## AgCu2F5 (Cmcm, #63)
r2SCAN shifted to the HSE06 gap results
n_∞: 1.70
ε_∞: 2.90
589 nm refractive index: 1.75
birefringence Δn at long wavelengths: 0.196
birefringence Δn at 589 nm: 0.241
Abbe number: 17